Calculated properties

At the mBEEF level, orthorhombic MnFeGe (Pmmn) (remark: doubtful: it includes the strain energy of another functional's geometry) shows a formation energy of -0.2 eV per atom.
According to hybrid DFT (HSE06), C_N (site 4 of 4) in hexagonal TiMo₇N₈ (P6̄m2) (3.12% C) has a density of states within about 0.4 eV of the Fermi level of 0.341 states/eV per atom.
According to DFT (LDA), rhombohedral ScPdCuNi₃ (R3m) (remark: doubtful: it includes the strain energy of another functional's geometry) has an energy of mixing from ScPdNi4 and ScPdCu4 in the F-43m structure of 9.538 meV/atom.
According to hybrid DFT (HSE06), a neutral Te-on-Hg antisite in RbHg2InTe4 (I222) (32-atom cell) (remark: doubtful) has a calculated widest gap near the Fermi level of 0.485 eV.
At the DFT-PBEsol level, the (110) surface of CrIr2Zn (P4/mmm) (9.6 Å film) shows a density of states within about 0.2 eV of the Fermi level of 0.727 states/eV per atom.
At the DFT (r2SCAN) level, W_Hf (site 1 of 2) in rhombohedral MgHf₄Se₈ (R3̄m) (1 in 8) shows a lattice constant a of 7.397 Å, a mean distance from the doped site to its 6 nearest neighbours of 2.658 Å and a change in volume per atom of -1.143 %.
According to hybrid DFT (HSE06), triclinic IrRh₃P₈ (P1) has a calculated band gap of 1.0 eV.
According to DFT (LDA), orthorhombic TaWMo₂Se₈ (Imm2) has a density of states within about 0.4 eV of the Fermi level of 0.289 states/eV per atom.
At the HSE12s level, the (100) surface of ScZr2Ni2 (P4/mbm) (14.5 Å film) shows a work function of 3.8 eV.
At the hybrid DFT (HSE06) level, orthorhombic BaSr₂Pd₂ (Cmc2₁) (remark: doubtful: it includes the strain energy of another functional's geometry) shows a formation energy of -0.6 eV per atom.
According to hybrid DFT (HSE06), the (110) cubic Fr₂ScInCl₆ surface (Fm3̄m) (11.6 Å film) has a mean distance to the nearest neighbour of 2.779 Å, a distance between the film's outermost nuclei of 11.01 Å and a shortest distance between two atoms of 2.407 Å.
According to MACE-MPA-0 (machine-learned potential), tetragonal ZrTi₂V (P4/mmm) has a volume of 18 Å³ per atom.
At the DFT (r2SCAN) level, Si_P (site 2 of 4) in monoclinic Ga₄NP₂As (Cm) (1 in 12) shows a lattice constant a of 6.476 Å, a lattice constant b of 3.740 Å, a lattice constant c of 24.64 Å, a mean distance from the doped site to its 4 nearest neighbours of 2.335 Å and a change in volume per atom of 0.228 %.
At the r2SCAN0 level, rhombohedral Sc₁₂TiCu₁₃O₂₆ (R3̄) (remark: doubtful) shows a calculated widest gap near the Fermi level of 3.574 eV.
According to DFT (LDA), Bi_Te (site 2 of 3) in monoclinic Cd₄HgSe₂Te₃ (Cm) (1 in 9) (remark: doubtful: the moment doesn't fit the electron count, so bands are partly filled on this k-mesh) has a net spin moment of the cell of 0.556 μB and a largest spin moment on one atom of 0.087 μB.
At the DFT-PBEsol level, As substituting for W (5-fold site) in La2W2O9 (P-1) (1 in 4) (remark: doubtful: two programs disagree under PBEsol) shows a substitution energy of 5.2 eV.